We ran PET-OMat-S (machine-learned potential) on K$_{2}$Na$_{2}$SiCN$_{4}$ (space group Cm) (remark: doubtful: the cell and its end members may not have kept one structure) and found that its excess enthalpy over a mechanical mixture of C2/m K$_{4}$SiCN$_{4}$ and C2/m Na$_{4}$SiCN$_{4}$ is 43.89 meV/atom.